| formula | space group | method | static-limit birefringence Δn(0) at the HSE06 independent-particle level | independent-particle refractive index n(λ → ∞) from the HSE06 band structure |
|---|---|---|---|---|
| tetragonal Al4GeSiTe2 | I-4 | HSE06 with independent particles, at long wavelengths | 0.017 | 3.02 |